Computed values

| crystal | case | method | remark | Eth (thermochemical, 0 K) [eV] |
|---|---|---|---|---|
| the gas-phase dissociative electron attachment e⁻ + SeMe(SMe) → SeMe⁻ + SMe | - | r2SCAN-D4//ωB97X-D3(BJ) | not checked against measurements | 0.68 |
| dissociative electron attachment to gas-phase InH₂(NiPr₂) forming NiPr₂⁻ and InH₂ | - | B2GP-PLYP-D3(BJ)//ωB97X-D3(BJ) | not checked against measurements | 2.04 |
| gas-phase dissociative ionization e⁻ + GaCl(OMe) → Ga(OMe) + Cl⁺ + 2 e⁻ | - | CCSD(T)//ωB97X-D3(BJ) | not checked against measurements | 14.97 |
| gas-phase dissociative electron attachment e⁻ + SiMe3(OEt) → SiMe2(OEt)⁻ + CH3 | - | CCSD(T)//ωB97X-D3(BJ) | not checked against measurements | 2.97 |
| the gas-phase dissociative electron attachment e⁻ + SnH2(NHMe2) → SnH(NHMe2) + H⁻ | - | B2GP-PLYP-D3(BJ)//ωB97X-D3(BJ) | not checked against measurements | 2.17 |
| ionizing electron–BH(CO) collision in the gas phase that yields the BH cation, a neutral CO fragment and 2 free electrons | - | CCSD(T)//ωB97X-D3(BJ) | not checked against measurements | 11.38 |
| gas-phase DEA reaction ReOF + e⁻ → ReO⁻ + F | - | PBE0-D3(BJ)//ωB97X-D3(BJ) | not checked against measurements | 4.28 |
| the gas-phase dissociative electron attachment e⁻ + WCl(OH) → W(OH)⁻ + Cl | - | ωB97M-V//ωB97X-D3(BJ) | not checked against measurements; a ground state's spin is unsure | 4.09 |
| the gas-phase dissociative electron attachment e⁻ + ZnFCl → ZnCl + F⁻ | - | CCSD(T)//ωB97X-D3(BJ) | not checked against measurements | 1.94 |
| gas-phase ion-pair formation e⁻ + GeCl3(NHtBu) → GeCl2(NHtBu)⁺ + Cl⁻ + e⁻ | - | PBE0-D3(BJ)//ωB97X-D3(BJ) | not checked against measurements | 7.57 |
| gas-phase ion-pair formation e⁻ + Hdmap → dmap⁺ (rearranged) + H⁻ + e⁻ | parent molecule: 1-dimethylamino-2-propanol, dmap: 1-dimethylamino-2-propoxyl radical | CCSD(T)//ωB97X-D3(BJ) | not checked against measurements | 8.49 |
| gas-phase dissociative electron attachment e⁻ + RhCp(CO)(PF3) → RhCp(CO) + PF3⁻ | - | ωB97M-V//ωB97X-D3(BJ) | not checked against measurements; a ground state's spin is unsure | 2.64 |
| gas-phase dissociative electron attachment e⁻ + ZnEt(nPr) → ZnEt + nPr⁻ | - | r2SCAN-D4//ωB97X-D3(BJ) | not checked against measurements | 2.82 |
| appearance of O⁺ from gaseous FNO under electron impact (co-products: NF + 2 e⁻) | - | r2SCAN-D4//ωB97X-D3(BJ) | not checked against measurements | 19.43 |
| gas-phase dissociative electron attachment e⁻ + GaMe2(NHtBu) → GaMe2⁻ + NHtBu | - | r2SCAN-D4//ωB97X-D3(BJ) | not checked against measurements | 2.59 |
| gas-phase dissociative ionization e⁻ + SnMe3 → SnMe2⁺ + CH3 + 2 e⁻ | - | CCSD(T)//ωB97X-D3(BJ) | not checked against measurements | 9.40 |
| dissociative electron attachment to gas-phase CF₃CHO yielding H⁻ and CF₃CO | parent molecule: trifluoroacetaldehyde | PBE0-D3(BJ)//ωB97X-D3(BJ) | not checked against measurements | 3.20 |
| gas-phase dissociative electron attachment e⁻ + HfCl2(OMe)2 → HfCl(OMe)2⁻ + Cl | - | B2GP-PLYP-D3(BJ)//ωB97X-D3(BJ) | not checked against measurements | 4.72 |
| reaction NiBr(NH₂)(g) + e⁻ → NiBr(g) + NH₂⁺(g) + 2e⁻ | - | PBE0-D3(BJ)//ωB97X-D3(BJ) | not checked against measurements | 14.16 |
| gas-phase ion-pair dissociation e⁻ + SnBr₂ → SnBr⁺ + Br⁻ + e⁻ | - | r2SCAN-D4//ωB97X-D3(BJ) | not checked against measurements | 7.25 |
| the gas-phase dissociative ionization e⁻ + AsOCl3 → AsOCl2⁺ + Cl + 2 e⁻ | - | CCSD(T)//ωB97X-D3(BJ) | not checked against measurements | 12.35 |
| the gas-phase dissociative electron attachment e⁻ + tBuOH → OtBu⁻ + H | parent molecule: tert-butanol | r2SCAN-D4//ωB97X-D3(BJ) | not checked against measurements | 2.54 |
| gas-phase ion-pair dissociation e⁻ + POI₂ → POI⁺ + I⁻ + e⁻ | - | CCSD(T)//ωB97X-D3(BJ) | not checked against measurements | 7.19 |
| gas-phase ion-pair formation e⁻ + GaCpMe → GaCp⁺ + CH3⁻ + e⁻ | - | ωB97M-V//ωB97X-D3(BJ) | not checked against measurements | 8.34 |